Formula	Space group	Functional	Result
W2NbCrN4	P3m1	PET-OMat-S (machine-learned potential)	B0 305 GPa
SnGeS3Se	P1	DFT (PBEsol)	conduction-band effective mass 0.29 mₑ